Crystal	Symmetry	Method	net magnetization [Bohr magnetons per atom]
ZnCo3Mn5Nb3	P3m1	HSE12s	1.55